DFT results

At the RPBE level, the (0 1 0) facet of orthorhombic Cu8As [Cmcm] shows an adsorption energy of whole O2 in RPBE of -0.55 eV.
At the RPBE level, the (010) surface of ScRh3Ga2 [Cmmm] shows an adsorption energy of whole O2 in RPBE of -0.81 eV.